Calculated properties

Cs2SrCaBi2 (P-4m2, tetragonal) was studied in r2SCAN+rVV10, where its distance to the convex hull equals 8 meV per atom, its cohesive energy of the solid equals 2.71 eV per atom, its ρ_calc equals 4.80 g/cm^3 and its formation energy with SOC equals -0.891 eV per atom.